Simulation summary

Calculations on chalcopyrite ZnGeP2 (I-42d) (donors: 5, acceptors: 5, bias: 0.7) with Kwant, on bands from HSE06 with spin-orbit coupling (remark: for an indirect gap, without phonons) yield a tunnelling current at a reverse bias of 0.7 V of -0.4 log₁₀ of A/cm².